First-principles data

Crystal; Symmetry; Case; Theory; Result
PbSnSeTe; P4/mmm; at 1 GPa; LDA; "a-axis lattice constant 4.328 Å; cell length c 6.092 Å; ρ_calc 7.749 g/cm3; mean distance to the closest neighbouring atom 3.046 Å; minimum first-shell distance around Te 3.046 Å; distance from tellurium to the furthest atom in its first coordination sphere 3.060 Å"
Pb2GeSn; R3m, #160; -; r2SCAN; "density of states N(E) averaged over approximately EF ± 0.2 eV 0.206 states/eV per atom; average electron speed at the Fermi level 7.054 10⁵ m/s"
FeCoPt; C2/m, #12; ε_biax = +1% in the (100) plane; PBEsol; magnetic moment 1.59 μB/atom
Hf4TiC5; R-3m, #166; -; SevenNet-l3i5 (machine-learned potential); compression modulus 242 GPa